With r2SCAN+rVV10, we obtain for InP(110) + 10.9 I/nm² (adsorbed on the bare surface) (1.47 nm² surface cell) (remark: a rebuilt layer, which a real surface needn't reach; this method missed its lab check on level shifts) a valence band maximum of the slab's upper half relative to vacuum of -5.81 eV and a local LUMO energy in the slab's upper half (vacuum level as zero) of -5.07 eV.

Calculations on 4H-SiC(000-1) with a full H monolayer on the surface C atoms, after 3.1 nm⁻² of the H have been replaced by I (0.98 nm² surface cell) with r2SCAN+rVV10 (remark: on the hexagonally stacked one of this polytype's two terraces; this method missed its lab check on level shifts) yield a valence band maximum of the slab's upper half relative to vacuum of -5.18 eV and a local LUMO energy in the slab's upper half (vacuum level as zero) of -2.45 eV.

With HSE06//r2SCAN+rVV10, we obtain for the tetragonal SrTiO3(001) surface with SrO termination, bare to begin with, plus 5.0 adsorbed HBr per nm² (1.21 nm² surface cell) (remark: a rebuilt layer, which a real surface needn't reach) a valence band maximum of the slab's upper half relative to vacuum of -7.14 eV and a local LUMO energy in the slab's upper half (vacuum level as zero) of -3.90 eV.

With HSE06//r2SCAN+rVV10, we obtain for GaAs(110) + 17.7 Br/nm² (adsorbed on the bare surface) (1.35 nm² surface cell) (remark: a lower structure may exist; a rebuilt layer, which a real surface needn't reach; r2SCAN+rVV10 missed its lab check on level shifts) a valence band maximum of the slab's upper half relative to vacuum of -6.40 eV and a local LUMO energy in the slab's upper half (vacuum level as zero) of -4.72 eV.

Calculations on the rearranged hydroxylated hexagonal La2O3(0001) surface with OH groups, after substitution of Br for 5.0 OH per nm² (1.20 nm² surface cell) with r2SCAN+rVV10 (remark: a rebuilt layer, which a real surface needn't reach) yield a valence band maximum of the slab's upper half relative to vacuum of -6.93 eV and a local LUMO energy in the slab's upper half (vacuum level as zero) of -2.91 eV.

Calculations on an originally bare a-InGaZnO4 slab with 7.7 S atoms/nm² substituted on O sites (1.16 nm² surface cell) with HSE06//r2SCAN+rVV10 (remark: a rebuilt layer, which a real surface needn't reach; one patch of a glass that a learned potential made; the slab may be too thin) yield a valence band maximum of the slab's upper half relative to vacuum of -7.50 eV and a local LUMO energy in the slab's upper half (vacuum level as zero) of -4.56 eV.

Calculations on H-terminated Ge(110) (one H per top Ge atom) with 0.7 H per nm² replaced by Br (1.36 nm² surface cell) with HSE06//r2SCAN+rVV10 (remark: r2SCAN+rVV10 missed its lab check on level shifts) yield a valence band maximum of the slab's upper half relative to vacuum of -4.84 eV and a local LUMO energy in the slab's upper half (vacuum level as zero) of -3.43 eV.

With HSE06//r2SCAN+rVV10, we obtain for diamond(111), with one H on each top C atom, after adsorbing 1.1 HCl per nm² (0.88 nm² cell) (remark: a rebuilt layer, which a real surface needn't reach; r2SCAN+rVV10 missed its lab check on level shifts) a valence band maximum of the slab's upper half relative to vacuum of -4.67 eV and a local LUMO energy in the slab's upper half (vacuum level as zero) of -0.76 eV.

With r2SCAN+rVV10, we obtain for the (111) surface of cubic bixbyite Y2O3, initially clean, after substitution of 2 Br for each of 4.6 O atoms per nm² (1.94 nm² surface cell) (remark: a rebuilt layer, which a real surface needn't reach) a valence band maximum of the slab's upper half relative to vacuum of -7.35 eV and a local LUMO energy in the slab's upper half (vacuum level as zero) of -3.38 eV.